crystal & space group & system & theory & span of antimony-121 isomer shifts δ over all sites [mm/s] & quadrupolar coupling at the ¹²¹Sb nucleus [mm/s] \\
\hline
Na4Li2GeSbS2 & I4/mmm & element: Sb & r2SCAN & 0.00 & 9.08 \\